DFT results

With PBEsol, we obtain for the band of the bend of CH bonded to two C (mixed with the C-C stretch of CH bonded to two C; the 2nd highest in wavenumber of 7 such; one mode per cell) at the reacting site after the step Si-H* + CoCp2 → Si-C5H5* + CoH(C5H5) on H-terminated Si(100)-(2×1) (one H per dimer atom) (1.2 nm² supercell) (remark: not checked against measurements; the product may have lower forms; rough, from few k-points) an infrared intensity (per cell, summed over both in-plane directions) of 6.7 km/mol.

With rev-vdW-DF2, we obtain for the band of the torsion of NH2 bonded to Si (mixed with the wag of NH2 bonded to Si; one mode per cell) at the reacting site after the step N-H* + HfCl4 → N-HfCl3* + HCl on a-Si3N4 surface (4.3 NH2 nm⁻², 4.3 NH nm⁻²) (1.2 nm² supercell) (remark: not checked against measurements; one small patch, and a learned potential made the glass; the product may have lower forms; less sure, as it couples to atoms that were held) an infrared intensity (per cell, field normal to the surface) of 0.4 km/mol.

With PBEsol, we obtain for the band of the bend of OH bonded to Al and Si (one mode per cell) at the reacting site before the step Al-O-H* + HfCl4 → Al-O-HfCl3* + HCl (earlier: AlMe3 monomer binds at O-H and loses Me as CH4, then H2O replaces the grafted group's Me with OH, releasing CH4 (twice)) on α-cristobalite SiO2(101) with 4.9 single silanols per nm² (1.6 nm² cell) (remark: not checked against measurements) an infrared intensity (per cell, field normal to the surface) of 120 km/mol.

Calculations on the band of the Hf-Cl stretch of Cl bonded to Hf (the higher in wavenumber of 2 such; one mode per cell) at the reacting site after the step HfCl4 → HfCl3* + Cl* on bare InAs(110) (1.6 nm² supercell) with PBEsol (remark: not checked against measurements; the product may have lower forms) yield an infrared intensity (per cell, field normal to the surface) of 26 km/mol.

Calculations on the band of the Si-N stretch of N bonded to two C and Si (one mode per cell) at the reacting site before the step O-H* + O-SiMe2(NMe2)* → (O)2SiMe2* + HNMe2 (earlier: SiMe2(NMe2)2 binds at O-H and loses NMe2 as HNMe2) on hydroxylated α-Al2O3(0001), with 15.3 bridging OH per nm² (1.4 nm² cell) with rev-vdW-DF2 (remark: not checked against measurements; less sure, as it couples to atoms that were held) yield an infrared intensity (per cell, field normal to the surface) of 0.1 km/mol.

With PBEsol, we obtain for the band of the bend of OH bonded to two Hf (mixed with the antisymmetric Hf-O stretch of OH bonded to two Hf; symmetric Hf-O stretch of OH bonded to two Hf; the 4th highest in wavenumber of 5 such; one mode per cell) at the reacting site before the step O-H* + HfCl4 → O-HfCl3* + HCl on hydroxylated monoclinic HfO2(001) (bridging OH density 7.6 nm⁻²) (1.1 nm² supercell) (remark: not checked against measurements; less sure, as it couples to atoms that were held; rough, from few k-points) an infrared intensity (per cell, summed over both in-plane directions) of 3.2 km/mol.

With r2SCAN+rVV10, we obtain for the band of the Si-O stretch of O bonded to Ga and Si (mixed with the scissor of SiH2 bonded to two O; one mode per cell) at the reacting site after the step O-SiH3* + H2O → O-SiH2(OH)* + H2 (earlier: SiH3(NiPr2) binds at O-H and loses NiPr2 as HNiPr2) on amorphous InGaZnO4 surface carrying 6.9 × 10¹⁴ OH/cm² (1.2 nm² supercell) (remark: not checked against measurements; one small patch, and a learned potential made the glass; the product may have lower forms) an infrared intensity (per cell, field normal to the surface) of 1.0 km/mol.

Calculations on the band of the S-H stretch of weakly hydrogen-bonded SH2 bonded to Zn (the higher in wavenumber of 2 such; one mode per cell) at the reacting site before the step S-H* + HfCl4 → S-HfCl3* + HCl on zinc-blende ZnS(110), with one H2S for each top Zn, a third of them split into SH and H (1.2 nm² cell) with r2SCAN+rVV10 (remark: not checked against measurements) yield an infrared intensity (per cell, field normal to the surface) of 0.4 km/mol.

Calculations on the band of the rock of CH3 bonded to N (the 2nd highest in wavenumber of 3 such; one mode per cell) at the reacting site after the step SiMe3* → SiMe2* + Me* (earlier: SiMe3(NMe2) dissociates at its bond to NMe2) on Ru(0001) (clean) (1.0 nm² supercell) with r2SCAN+rVV10 (remark: not checked against measurements; the product may have lower forms) yield an infrared intensity (per cell, field normal to the surface) of 0.0 km/mol.

With PBEsol, we obtain for the band of the bend of OH bonded to three Mo (the lower in wavenumber of 2 such; one mode per cell) at the reacting site after the step H2O → OH* + H* (H2O dissociates at a bond to H) on Mo(110) (clean) (1.1 nm² supercell) (remark: not checked against measurements; the product may have lower forms) an infrared intensity (per cell, field normal to the surface) of 0.6 km/mol.